tetragonal Sr2CoPdN (P4/mmm, no. 123), Ba atom occupying a Sr lattice site (Ba_Sr), 1 out of 12 by HSE06 -> substitution energy 0.3 eV
orthorhombic TaPd2 (Immm, no. 71), Na atom occupying a Ta lattice site (Na_Ta), 1 out of 9 by BEEF-vdW -> substitution energy 1.9 eV
L12 Pt3In (Pm-3m, no. 221), Rh atom occupying an In lattice site (Rh_In), 1 out of 8 by MACE-MPA-0 (machine-learned potential) -> substitution energy 1.8 eV
orthorhombic Ca2In8Sn (Cmmm, no. 65), Ga atom occupying an In lattice site (Ga_In) (site 3 of 3), 1 out of 24 by PET-OMAD-S (machine-learned potential) -> substitution energy 0.1 eV
T′-phase lanthanum cuprate, vanadium atom occupying a Cu lattice site, 1 out of 5 by r2SCAN -> substitution energy -3.5 eV
hexagonal YPd3AuB (P6/mmm, no. 191), Hf atom occupying an Y lattice site (Hf_Y) (18-fold site), 1 out of 6 by r²SCAN-L (remark: doubtful: it includes the strain energy of another functional's geometry) -> substitution energy 1.8 eV
monoclinic Pt2Cu3 (C2/m, no. 12), Zn atom occupying a Pt lattice site (Zn_Pt), 1 out of 12 by MACE-MPA-0 (machine-learned potential) -> substitution energy -0.6 eV
Ag3SbSe3 (R-3), As substituting for Sb, 1 in 4 by HSE06 -> substitution energy 0.7 eV
hexagonal CsRbLa2O4 (P-6m2, no. 187), Hf atom occupying a La lattice site (Hf_La), 1 out of 8 by r2SCAN -> substitution energy 1.3 eV
orthorhombic YCuMnTe3 (Cmcm, no. 63), Fe atom occupying a Mn lattice site (Fe_Mn), 1 out of 6 by rVV10 -> substitution energy 0.4 eV
Sc4AuZn3 (P4/mmm), Li substituting for Zn (site 3 of 3), 1 in 12 by r²SCAN-L (remark: doubtful: it includes the strain energy of another functional's geometry) -> substitution energy 0.9 eV
hexagonal Sc10Sb3Te3 (P-62m, no. 189), Cl atom occupying a Te lattice site (Cl_Te), 1 out of 6 by HSE06 -> substitution energy 1.3 eV